{"formula": "zinc(II) oxide", "sg": "R3m", "xc": "PBEsol", "lowest optical phonon at the zone centre (negative if imaginary) [cm⁻¹]": 75.97}